{"compound": "SiO2 on Si(001) (model 3)", "system": "Si dangling bond (backed by three Si, a centre of the Pb family) with added OH near the interface, 0.9 Å into the Si from interface 1", "method": "TASK", "remark": "one site in one model; one charge is only metastable; a lower structure may be missing; the passivant also bonds to other atoms; its rebonding leaves an atom further out short of a bond; its depth differs with its charge; the same calculation in HSE06 missed its lab check", "Fermi energy relative to the Si VBM at which charge states +2 and +1 are equally stable [eV]": -0.24}
{"compound": "a Si vacancy near the interface of Si4O5N2 on Si(001)", "system": "0.6 Å into the Si from interface 2, at a site bonded to 2 O + 2 Si", "method": "r2SCAN meta-GGA", "remark": "one site in one model; one charge is only metastable; a nearby site is lower; a lower state of another sort isn't counted; the defect moves or rebonds away from this site; includes a wider rearrangement of the stack; its rebonding leaves an atom further out short of a bond; the same calculation in HSE06 missed its lab check", "Fermi energy relative to the Si VBM at which charge states 0 and -1 are equally stable [eV]": 0.87, "Fermi energy relative to the Si VBM at which charge states 0 and -2 are equally stable [eV]": 0.81}
{"compound": "a Si vacancy near the interface of HfO2/SiO2 on Si(001)", "system": "1.7 Å into the Si from interface 1, the upper (001) face of Si against SiO2, at a site bonded to 4 Si", "method": "TASK", "remark": "one site in one model; a nearby site is lower; a lower state of another sort isn't counted; the defect moves or rebonds away from this site; includes a wider rearrangement of the stack; the same calculation in HSE06 missed its lab check", "Fermi energy relative to the Si VBM at which charge states +1 and 0 are equally stable [eV]": 0.08}